With r²SCAN+rVV10, we obtain for KAu (Pm-3m) a net spin moment of 0.00 μB/atom.
With r2SCAN, we obtain for rhombohedral Zr₄Cd₂GaN₂ (R3m, no. 160) a heat of formation of -1.03 eV/atom.
Calculations on the (001) surface plane of monoclinic AgInZrF₈ (C2/c, no. 15) with r2SCAN yield an E_surf of 0.46 J/m2.
Calculations on monoclinic Cu₃Hg₂Be₂Ga₃Te₁₀ (C2, no. 5) with r²SCAN+rVV10 yield a mass per unit volume of 6.37 g/cc, a signed distance to the hull of all other phases (positive above) of 18 meV per atom and a cohesive energy of 3.07 eV/atom.
With r²SCAN+U, we obtain for monoclinic CoGeTeO₆ (Cm, no. 8) a net spin moment of 0.00 μB/atom.
With r2SCAN, we obtain for triclinic Sc₆Nb₃C₈ (P1̄, no. 2) a shear modulus G of 136 GPa and a tensile modulus of 325 GPa.
With r²SCAN+rVV10, we obtain for the (111̄) surface plane of monoclinic Sn₂Ta₂O₇ (C2/c, no. 15) an E_surf of 0.90 J/m2.
With r²SCAN+U, we obtain for orthorhombic Pr₂NiO₄ (Cmce, no. 64) (remark: 4f moments left out) a maximum on-site magnetic moment of 1.61 μ_B, a J_s of 0.00 T and an energy of the lowest non-ferromagnetic order relative to the ferromagnetic state of -122 meV per magnetic atom.
Calculations on orthorhombic Cs₂NdTbTe₄ (Pmma, no. 51) with r2SCAN yield a cell volume per atom of 41.0 Å³ per atom.
With r²SCAN+rVV10, we obtain for hexagonal CuSe (P6₃mc, no. 186) a shear modulus G of 15 GPa and a tensile modulus of 41 GPa.
Calculations on rhombohedral GaCr₂RhO₆ (R3, no. 146) with HSE06 yield a cell volume per atom of 9.8 Å³ per atom.
Calculations on triclinic Ga₉As₈N (P1, no. 1) with r2SCAN yield a compression modulus of 78 GPa.
With r2SCAN, we obtain for trigonal Hf₄Ta₃Pb₂C₆ (P3̄m1, no. 164) a cell volume per atom of 14.8 Å³ per atom.
With HSEsol, we obtain for B₂O₃-II a net spin moment of 0.00 μB/atom.
With r²SCAN+rVV10, we obtain for rhombohedral AsTe₃ (R3̄m, no. 166) a mass per unit volume of 6.69 g/cc, a signed distance to the hull of all other phases (positive above) of 100 meV per atom, a cohesive energy of 2.55 eV/atom and a Fermi-level density of states of 0.52 per eV per atom.
With r2SCAN, we obtain for TaW3 (Immm) a net spin moment of 0.00 μB/atom.
Calculations on monoclinic Tl₃Ga₅O₁₂ (P2₁, no. 4) with HSE06 yield a calculated direct gap E_g^dir of 1.96 eV and a calculated band-gap energy (incl. SOC) of 1.93 eV.
Calculations on RbSr2NCl2 (P-3m1) with r²SCAN+rVV10 yield a calculated direct gap E_g^dir of 1.86 eV.
Calculations on rhombohedral MgSiN₂ (R3̄m, no. 166) with r2SCAN yield a net spin moment of 0.00 μB/atom.
Calculations on the (311) surface plane of monoclinic Sc₃C₂ (C2/m, no. 12) with r2SCAN yield an ionisation energy of 3.53 eV.
With HSEsol, we obtain for orthorhombic Cd₂Zn₄(NH₂)₃F₉ (Pmn2₁, no. 31) a calculated band gap of 4.58 eV.
With r²SCAN+U, we obtain for bixbyite Ga₂O₃ a mass per unit volume of 6.26 g/cc. Measurements on Ga2O3 (α, R-3c) find a density of 6480 kg/m³.
Calculations on the (112̄6) surface plane of rhombohedral La₃Ge₂ (R3̄, no. 148) with r2SCAN yield a work function φ of 2.84 eV.
Calculations on the (110) surface plane of triclinic Ir₅Si₄ (P1̄, no. 2) with r2SCAN yield a work function φ of 4.87 eV.
With r²SCAN+U, we obtain for orthorhombic KCuO₂ (Cmcm, no. 63) a mean surface energy of the equilibrium morphology of 0.37 J/m2, a proportion of the equilibrium particle surface occupied by the dominant facet type of 68 %, a flatness of the minimum-surface-energy crystal shape of 1.71, an elongation of the Wulff shape of 3.57, a Wadell sphericity of the Wulff polyhedron of 0.69 and a ΔE_f (5 nm particle) of -1.074 eV/atom.
Calculations on orthorhombic Bi₂SiS₄ (Ccce, no. 68) with HSE06 yield a calculated direct gap E_g^dir of 1.41 eV and a calculated band-gap energy (incl. SOC) of 1.12 eV.
Calculations on triclinic La₆PtBr₁₀ (P1̄, no. 2) with r²SCAN+rVV10 yield a mass per unit volume of 5.38 g/cc, a signed distance to the hull of all other phases (positive above) of 18 meV per atom and a cohesive energy of 4.69 eV/atom.
Calculations on monoclinic Cu₂CdSnTe₃Se (Cm, no. 8) with r²SCAN+rVV10 yield a net spin moment of 0.00 μB/atom.
Calculations on tetragonal Pt₄Zn₅ (I4/mmm, no. 139) with r2SCAN yield a net spin moment of 0.00 μB/atom.
With r²SCAN+rVV10, we obtain for monoclinic Rb₂HfTe₃ (P2₁/c, no. 14) (elements: metals) a lowest formation energy of an A_B + B_A antisite defect pair of 2.13 eV.
With r²SCAN+rVV10, we obtain for the (001) surface plane of tetragonal Li₂BeSiO₄ (I4̄2m, no. 121) an E_surf of 1.56 J/m2.
Calculations on monoclinic Au₃Ge₂P₄ (C2/c, no. 15) with r2SCAN yield a heat of formation of -0.14 eV/atom.